Simulation summary

* Heusler TiNi₂Al: DFT (LDA) D(E) averaged from about 0.2 eV below to about 0.2 eV above EF 0.837 states/eV per atom, mean carrier speed at the Fermi energy 2.926 10⁵ m/s, G_VRH 73.71 GPa, Hill-averaged Young's modulus 196.5 GPa, elastic modulus C11 251.7 GPa, elastic modulus C12 168.8 GPa [observed: TiNi2Al (phase not stated): Young's modulus = 262.3 GPa (reaction phase in brazed joint, nanoindentation)]
* SrAg₅ [P6/mmm]: DFT-PBE D(E) averaged from about 0.2 eV below to about 0.2 eV above EF 0.414 states/eV per atom
* NbRh3 [Pm-3m]: DFT-PBE D(E) averaged from about 0.2 eV below to about 0.2 eV above EF 0.602 states/eV per atom, mean carrier speed at the Fermi energy 5.032 10⁵ m/s, G_VRH 146.3 GPa, Hill-averaged Young's modulus 367.3 GPa, elastic modulus C11 394.9 GPa, elastic modulus C12 177.9 GPa
* In3N2As [P3m1]: LAK D(E) averaged from about 0.2 eV below to about 0.2 eV above EF 0.139 states/eV per atom
* LiCo₂Ge [Fm-3m]: DFT-r2SCAN D(E) averaged from about 0.2 eV below to about 0.2 eV above EF 0.405 states/eV per atom, mean carrier speed at the Fermi energy 5.173 10⁵ m/s
* Hf₂ZrC₂N [P-3m1]: WC D(E) averaged from about 0.2 eV below to about 0.2 eV above EF 0.167 states/eV per atom
* Ti₂HfC₃ [I4/mmm], on the lattice of Ti2VC3: DFT-r2SCAN D(E) averaged from about 0.2 eV below to about 0.2 eV above EF 0.108 states/eV per atom
* Ag [Fm-3m], -1% biaxial strain in the (001) plane: SCC-DFTB (tight binding) D(E) averaged from about 0.2 eV below to about 0.2 eV above EF 0.337 states/eV per atom, mean carrier speed at the Fermi energy 11.67 10⁵ m/s, ΔE vs. the undeformed cell 0.052 meV/atom, average in-plane normal stress (+ tensile, − compressive) -0.107 GPa
* NiSi2 [Fm-3m], at 15 GPa: DFT (LDA) D(E) averaged from about 0.2 eV below to about 0.2 eV above EF 0.283 states/eV per atom, mean carrier speed at the Fermi energy 6.236 10⁵ m/s
* Ni₂Si [I4/mmm], on the lattice of Pt2Si: DFT-PBEsol D(E) averaged from about 0.2 eV below to about 0.2 eV above EF 0.659 states/eV per atom, mean carrier speed at the Fermi energy 4.699 10⁵ m/s, max. atomic spin moment ms 0.000 μB, direction-averaged ωp 5.701 eV, intraband plasma frequency ωp (E ∥ ab) 4.883 eV, intraband plasma frequency ωp (E ∥ c) 7.057 eV [observed: unstrained Ni2Si (Pnma): plasma energy = 2.4 eV (optical)]
* Ta2Si [I4/mcm], +1% biaxial strain in the (110) plane: DFT-PBE D(E) averaged from about 0.2 eV below to about 0.2 eV above EF 0.566 states/eV per atom, ΔE vs. the undeformed cell 3.934 meV/atom, average in-plane normal stress (+ tensile, − compressive) 3.838 GPa
* PdAuSn [I4/mmm]: WC D(E) averaged from about 0.2 eV below to about 0.2 eV above EF 0.451 states/eV per atom
* LiAlSi [P4/nmm]: PBE+D3(BJ) D(E) averaged from about 0.2 eV below to about 0.2 eV above EF 0.165 states/eV per atom
* RuO₂ [P4₂/mnm], +1.5% uniaxial strain along [110]: DFT-PBEsol D(E) averaged from about 0.2 eV below to about 0.2 eV above EF 0.597 states/eV per atom, direction-averaged ωp 3.661 eV, ⟨ρλ⟩ (orientational average) 11.38 10⁻¹⁶ Ω m², ΔE vs. the undeformed cell 3.138 meV/atom, uniaxial tensile stress (negative in compression) 6.347 GPa [observed: unstrained RuO2 (P42/mnm): plasma energy = 5.22 eV (Drude term of Drude-Lorentz fit, bulk)]
* WNbAlC [P-6m2]: DFT-r2SCAN D(E) averaged from about 0.2 eV below to about 0.2 eV above EF 0.366 states/eV per atom, G_VRH 130.6 GPa, Hill-averaged Young's modulus 323.6 GPa, elastic modulus C11 360.3 GPa, elastic modulus C12 89.93 GPa, elastic modulus C13 155.7 GPa
* MoSb [P-6m2]: LDA (VWN) D(E) averaged from about 0.2 eV below to about 0.2 eV above EF 0.488 states/eV per atom, mean carrier speed at the Fermi energy 5.215 10⁵ m/s, direction-averaged ωp 4.430 eV, intraband plasma frequency ωp (E ∥ ab) 4.276 eV, intraband plasma frequency ωp (E ∥ c) 4.724 eV, ⟨ρλ⟩ (orientational average) 14.34 10⁻¹⁶ Ω m²